DFT results

With LAK on r²SCAN geometries, we obtain for a Zn atom (bonded to 4 O; 2.98 Å from the defect) at interstitial H (charge +1; as a hydroxyl; nearest metals Ga at 2.4 Å, Zn at 2.5 Å, Zn at 2.7 Å, Zn at 2.8 Å and Ga at 3.0 Å) in InGaZnO<sub>4</sub> (amorphous) (remark: such values missed their lab check; a learned potential made the glass) a C_Q (e²qQ/h) of ⁶⁷Zn of -14.6 MHz.